{"compound": "low quartz (silica)", "system": "germanium–vacancy defect pair (Ge_Si–V_O), total magnetization (μB): 1 for q = -1, 0 for q = -2", "method": "r2SCAN", "remark": "the same atoms are lower as another defect; such energies were too low in their lab check", "vertical optical ionization energy, electron to the conduction band, initial charge state -2 [eV]": 1.57, "vertical optical emission energy, defect to valence band, charge -2 before capture [eV]": 5.04}
{"compound": "bixbyite In2O3", "space_group": "Ia-3", "system": "Tc on In's site, on the In site with 6 O neighbours at a mean 2.19 Å, net spin 2 μB at charge +2 and 3 μB at charge +1, in a metastable form at charge +1", "method": "HSE06", "remark": "such energies were too low in their lab check", "vertical optical ionization energy, electron to the conduction band, initial charge state +1 [eV]": 2.04}
{"compound": "HfZrO4", "space_group": "Pc", "system": "C on O's site, on the O site with 2 Hf + 2 Zr neighbours at a mean 2.19 Å, and after taking an electron on the O site with 2 Hf + 2 Zr neighbours at a mean 2.19 Å, net spin 0 μB at charge +4 and 1 μB at charge +3, in a metastable form at charge +3", "method": "DD-r2SCAN", "remark": "it has rearranged away from the named sites; such values missed their lab check", "vertical optical ionization energy, electron to the conduction band, initial charge state +3 [eV]": 3.05}